Computed values

monoclinic ErSbO4 in P2_1/c
functional: DFT (r2SCAN)
D_calc: 7.99 g/cc
signed distance to the hull of all other phases (positive above): -88 meV atom⁻¹

A15 GaV3
functional: DFT (r2SCAN)
D_calc: 6.62 g/cc
atomisation energy per atom: 4.46 eV per atom
total density of states (TDOS) at EF: 0.85 per eV per atom
measured: density 6.64 g/cm³ (x-ray lattice parameters)

LiTaSe2 in P-6m2
functional: DFT (r2SCAN)
D_calc: 7.32 g/cc
signed distance to the hull of all other phases (positive above): 128 meV atom⁻¹
atomisation energy per atom: 4.67 eV per atom
total density of states (TDOS) at EF: 0.21 per eV per atom

rhombohedral Ni3Ti in R-3m
functional: DFT-PBE
D_calc: 7.90 g/cc
signed distance to the hull of all other phases (positive above): 2 meV atom⁻¹
atomisation energy per atom: 5.38 eV per atom
total density of states (TDOS) at EF: 0.25 per eV per atom

tetragonal Ru2ReB3 in I4_1md
functional: DFT (r2SCAN)
D_calc: 11.36 g/cc
signed distance to the hull of all other phases (positive above): 47 meV atom⁻¹
atomisation energy per atom: 6.77 eV per atom
total density of states (TDOS) at EF: 0.31 per eV per atom

wurtzite ZnS
functional: DFT-PBE
D_calc: 4.01 g/cc
signed distance to the hull of all other phases (positive above): 3 meV atom⁻¹
atomisation energy per atom: 2.90 eV per atom
measured: density 4.09 g/cm³ (wurtzite 2H, X-ray density); ZnS (phase not stated): cohesive energy 3.18 eV per atom (printed per chemical bond, four bonds per atom pair)

monoclinic Pd5Li4O12 in C2/c
functional: DFT (r2SCAN)
D_calc: 5.52 g/cc
signed distance to the hull of all other phases (positive above): -9 meV atom⁻¹
atomisation energy per atom: 3.95 eV per atom

GaCl3 in C2/m
functional: r2SCAN+D4
D_calc: 2.51 g/cc
signed distance to the hull of all other phases (positive above): -154 meV atom⁻¹
measured: GaCl3 (triclinic, P-1): density 2.47 g/cm³

HgTe in P-1
functional: DFT (r2SCAN)
D_calc: 8.17 g/cc
signed distance to the hull of all other phases (positive above): 57 meV atom⁻¹
atomisation energy per atom: 1.51 eV per atom
measured: HgTe (F-43m): cohesive energy 1.6 eV per atom (298 K); HgTe (zincblende, F-43m): density 8.12 g/cm³ (calculated from unit cell)

CeSiO4 in I41/amd
functional: r2SCAN+U
D_calc: 5.06 g/cc
signed distance to the hull of all other phases (positive above): 18 meV atom⁻¹

orthorhombic Pd3B in Pnma
functional: DFT (r2SCAN)
D_calc: 10.78 g/cc
signed distance to the hull of all other phases (positive above): -14 meV atom⁻¹
atomisation energy per atom: 4.89 eV per atom
total density of states (TDOS) at EF: 0.36 per eV per atom
measured: density 10.925 g/cm³ (X-ray)

orthorhombic Mn3Cs2S4 in Ibam
functional: DFT-PBE
D_calc: 3.98 g/cc
signed distance to the hull of all other phases (positive above): -95 meV atom⁻¹
atomisation energy per atom: 3.77 eV per atom
measured: density 3.83 g/cm³ (orthorhombic, single crystal, pycnometry)

orthorhombic NbCsF6 in Cmcm
functional: DFT-PBE
D_calc: 2.01 g/cc
signed distance to the hull of all other phases (positive above): 15 meV atom⁻¹
atomisation energy per atom: 5.02 eV per atom

orthorhombic Fe4Sr4O11 in Pmmm
functional: DFT (r2SCAN)
D_calc: 5.50 g/cc
signed distance to the hull of all other phases (positive above): 28 meV atom⁻¹
atomisation energy per atom: 5.32 eV per atom
total density of states (TDOS) at EF: 0.07 per eV per atom

hexagonal InZnLa in P6_3/mmc
functional: DFT (r2SCAN)
D_calc: 6.82 g/cc
atomisation energy per atom: 3.16 eV per atom
total density of states (TDOS) at EF: 0.48 per eV per atom

CuO in P6422
functional: DFT (r2SCAN)
D_calc: 6.77 g/cc
atomisation energy per atom: 4.04 eV per atom
measured: CuO (C2/c): cohesive energy 744.8 kJ/mol, or 3.86 eV per atom (standard enthalpy of atomisation at 298 K); CuO (tenorite, C2/c): density 6.4 g/cm³

tetragonal Ni4Fe3As4 in I-42m
functional: DFT (r2SCAN)
D_calc: 7.01 g/cc
signed distance to the hull of all other phases (positive above): 62 meV atom⁻¹
atomisation energy per atom: 4.17 eV per atom
total density of states (TDOS) at EF: 0.21 per eV per atom

cubic V in Pm-3n, spin-restricted
functional: DFT-PBE
D_calc: 6.17 g/cc
atomisation energy per atom: 5.34 eV per atom
total density of states (TDOS) at EF: 1.14 per eV per atom
measured: V (Im-3m): cohesive energy 514.2 kJ/mol; V (cubic, Im-3m): density 6110 kg/m³ (298 K)

MnFeF4 in Pm
functional: r2SCAN+U
D_calc: 4.25 g/cc

trigonal IrNaSe2 in P-3m1
functional: r2SCAN+rVV10
D_calc: 7.66 g/cc
atomisation energy per atom: 4.26 eV per atom

orthorhombic MnSeO3 in Pnma
functional: r2SCAN+U+rVV10
D_calc: 4.95 g/cc
signed distance to the hull of all other phases (positive above): -11 meV atom⁻¹

orthorhombic BiPd3 in Pmmn
functional: DFT (r2SCAN)
D_calc: 12.69 g/cc
signed distance to the hull of all other phases (positive above): -3 meV atom⁻¹
atomisation energy per atom: 3.88 eV per atom
total density of states (TDOS) at EF: 0.49 per eV per atom

hexagonal YLuB4 in P6/mmm
functional: DFT (r2SCAN)
D_calc: 7.32 g/cc
signed distance to the hull of all other phases (positive above): 2 meV atom⁻¹
atomisation energy per atom: 6.23 eV per atom
total density of states (TDOS) at EF: 0.27 per eV per atom

monoclinic Co2NbScSb2 in Cm
functional: DFT-PBE
D_calc: 7.63 g/cc
atomisation energy per atom: 5.05 eV per atom

hexagonal Li6B5 in P-6m2
functional: DFT-PBE
D_calc: 1.46 g/cc
signed distance to the hull of all other phases (positive above): 4 meV atom⁻¹
atomisation energy per atom: 3.90 eV per atom
total density of states (TDOS) at EF: 0.11 per eV per atom

epsilon-Ti2N in P4_2/mnm
functional: DFT (r2SCAN)
D_calc: 4.95 g/cc
signed distance to the hull of all other phases (positive above): -59 meV atom⁻¹
atomisation energy per atom: 6.18 eV per atom
total density of states (TDOS) at EF: 0.45 per eV per atom
measured: density 4.913 g/cm³ (X-ray density)

trigonal GaVTiN in P-3m1
functional: DFT (r2SCAN)
D_calc: 6.21 g/cc
signed distance to the hull of all other phases (positive above): 35 meV atom⁻¹
atomisation energy per atom: 5.34 eV per atom
total density of states (TDOS) at EF: 0.45 per eV per atom

trigonal AlScMg2S5 in P-3m1
functional: DFT (r2SCAN)
D_calc: 2.57 g/cc
signed distance to the hull of all other phases (positive above): 38 meV atom⁻¹
atomisation energy per atom: 4.55 eV per atom

WSb2O6 in Fmm2
functional: optB86b-vdW
D_calc: 6.93 g/cc
measured: WSb2O6 (tungstibite, P21212): density 6.9 g/cm³ (single crystal)

monoclinic Li5CuBeO11 in Cm
functional: DFT-PBE
D_calc: 2.80 g/cc
signed distance to the hull of all other phases (positive above): 71 meV atom⁻¹
atomisation energy per atom: 3.88 eV per atom
total density of states (TDOS) at EF: 0.28 per eV per atom

orthorhombic GaLaO3 in Pnma
functional: DFT (r2SCAN)
D_calc: 7.21 g/cc
signed distance to the hull of all other phases (positive above): -16 meV atom⁻¹
atomisation energy per atom: 6.02 eV per atom
measured: density 7.208 g/cm³ (perovskite, from unit-cell volume)

KNaMnI4 in P-4
functional: DFT (r2SCAN)
D_calc: 3.34 g/cc
signed distance to the hull of all other phases (positive above): 24 meV atom⁻¹
atomisation energy per atom: 2.70 eV per atom